Computed values

Q: What does HSE06 give for the tungsten molybdenum selenide W3MoSe8 (P-6m2, hexagonal) (+2.4% isotropic strain within the (0001) plane)?
A: The theoretical band gap is 0.95 eV.

Task: estimate the r2SCAN result for the scandium copper silver selenide Sc2CuAgSe4 (Cm, monoclinic) (at 1.5 GPa).
Answer: theoretical band gap 1.11 eV